Computed values

## CTe2 in #62
DD-RSH-CAM results
calculated minimum vertical band gap: 2.263 eV

## RbNa2Au3BiSb in R3m
HSE06 results
calculated minimum vertical band gap: 0.777 eV

## C4H9NO4S in Pc
HSE06+D3 results
calculated minimum vertical band gap: 5.732 eV

## K3AuS2 in R32
HSE12s results
calculated minimum vertical band gap: 2.642 eV
directionally averaged hole effective mass (harmonic mean): 2.223 m_e